Calculated properties

Compound & Symmetry & System & Theory & Calculated electronic band gap [eV] \\
\hline
Cs₃RbTe₂ & P-4m2, no. 115 & +0.75% equibiaxial strain in (001) & DD-RSH-CAM+SOC & 3.45 \\